reaction CHC* → CH* + C* on Al/Sc-terminated Al3Sc(111) precovered with 13.8 N per nm², slab area 1.16 × 10⁻¹⁴ cm² per cell; rev-vdW-DF2 (remark: not checked against measurements; the surface itself rearranges; the layer rearranges into a lower form than its reference; the layer rearranges into a higher form than its reference, and a lower one may exist; an adsorbed state may be short-lived; an adsorbed atom has sunk below the surface; the layer has a lower arrangement that the search missed; the layer is metastable); reaction energy (each species adsorbed separately): 0.54 eV